DFT results

* amorphous SiO₂ with 4.1 OH groups/nm², O atom (in a molecule with no bond to the surface; bonded to C and Si; accepting an H bond from O) of intact adsorbed (3-aminopropyl)triethoxysilane, coverage 0.69 per nm²: r²SCAN on r²SCAN+rVV10 geometries (remark: one small patch, and a learned potential made the glass; the surface is metastable, as it has a lower form) Bader charge of O (ground state) -1.39 e, Bader charge of O (with the core hole, counting its charge) -0.80 e, adsorbate's gain of Bader electrons with the core hole (which overstates the charge transfer) 0.07
* monoclinic HfO₂ (space group No. 14), (Si_Hf–V_O) defect complex, charge 0, on the O site with 3 Hf at 2.04 to 2.14 Å: r²SCAN Bader charge of O (one atom 3.1 Å from the defect's centre) -1.39 e, Bader charge of Hf (one atom 3.1 Å from the defect's centre) 2.60 e, Bader charge of O (one atom 3.2 Å from the defect's centre) -1.30 e, Bader charge of O (one atom 3.4 Å from the defect's centre) -1.30 e, Bader charge of O (one atom 3.5 Å from the defect's centre) -1.30 e, Bader charge of Hf (one atom 3.8 Å from the defect's centre) 2.64 e